| crystal | symmetry | case | experiment | theory | result |
|---|---|---|---|---|---|
| Be<sub>7</sub>Cu<sub>2</sub>Te<sub>8</sub> | No. 115 | - | - | r2SCAN | density 5.38 g cm⁻³; energy relative to competing phases 57 meV per atom; cohesive energy E<sub>c</sub> 3.43 eV/atom |
| TiZrB<sub>4</sub> | No. 65 | - | - | r2SCAN | enthalpy of formation -0.83 eV/atom |
| Al<sub>2</sub>GeO<sub>6</sub>H<sub>2</sub> | No. 15 | - | - | r2SCAN | cell volume per atom 8.9 A^3/atom |
| TaFeO<sub>4</sub> | No. 13 | - | TaFeO4 (P42/mnm): ordered moment 2.96 μB (for Fe, 77 K) | r2SCAN+rVV10 | maximum local moment m<sub>max</sub> 3.83 Bohr magnetons; μ_0M_s 0.00 T; energy gain of the FM state over the most stable alternative spin configuration -56 meV per magnetic atom |
| H4 Mg1 Ni4 Pr1 | Pmn2_1, #31 | - | - | r2SCAN | density 6.61 g cm⁻³; energy relative to competing phases 84 meV per atom; DOS at the Fermi level 0.20 per eV per atom |
| MnSn | P63/mmc | - | - | PBE | cell volume per atom 20.1 A^3/atom |
| Pd<sub>2</sub>KBr<sub>5</sub> | No. 15 | - | - | r2SCAN+rVV10 | enthalpy of formation -0.73 eV/atom |
| Re<sub>2</sub>W<sub>3</sub>Nb<sub>3</sub>C<sub>2</sub> | No. 99 | NM calculation | - | r2SCAN | enthalpy of formation -0.31 eV/atom |